Calculated properties

When Zr3Ti3SiAs2 (P-62m, No. 189) is calculated with TASK, the density of states within about 0.2 eV of the Fermi level is 0.322 states/eV per atom.
When a Sn_B center in zincblende BN (1 in 27) is calculated with MACE-MPA-0 (machine-learned potential), the substitution energy is 10.58 eV.
When MgCuS2(11-20) (P3m1, No. 156) (7.6 Å film) is calculated with DFT-LDA, the work function is 5.82 eV.
When a Si_In center in Sc6In2O (Fm-3m, No. 225) (1 in 8) is calculated with DFT (r2SCAN), the lattice constant a is 8.931 Å, the mean distance from the doped site to its 12 nearest neighbours is 3.074 Å and the change in volume per atom is -1.479 %.
We ran LC-ωPBE on a neutral Cu interstitial in Rb2CuF5 (P4/mmm) (32-atom cell) (remark: doubtful) and found that its calculated widest gap near the Fermi level is 7.847 eV.
When Hf6PdRhCo2Cu2Al6 (P-6, No. 174) is calculated with MACE-MPA-0 (machine-learned potential), the formation energy is -0.61 eV per atom.
When a Pb_Mn center in full-Heusler MnCo2Al (25% Pb) is calculated with DFT (r2SCAN), the density of states within about 0.4 eV of the Fermi level is 0.689 states/eV per atom, the spin polarisation near the Fermi level is 5.38 %, the net spin moment of the cell is 15.13 μB and the largest spin moment on one atom is 3.236 μB.
We ran HISS on Yb4Ni8Sn3Pb (P4/mmm, No. 123) (remark: doubtful) and found that its density of states within about 0.4 eV of the Fermi level is 0.470 states/eV per atom.
When a nanosheet of Hf2TaS3Te3 (Cm, No. 8) (2 layers) is calculated with rMS-RPBEl, the density of states within about 0.2 eV of the Fermi level is 0.412 states/eV per atom.
We ran DFT (r2SCAN) on a Vac_Y^0 center in YScSe2 (R3m, No. 160) (28-atom cell) and found that its mean outward shift of the defect site's first shell of neighbours is 0.004 Å and its largest shift of a host atom is 0.132 Å.
When In2GaAlS6(110) (C2/c, No. 15) (8.3 Å film) is calculated with PET-OMAD-S (machine-learned potential), the surface energy is 0.49 J/m².
We ran r2SCAN+rVV10 on a Se_Al center in 2H-CuAlO2 (P6_3/mmc, No. 194) (1 in 8) and found that its net spin moment of the cell is 1 μB and its largest spin moment on one atom is 0.405 μB.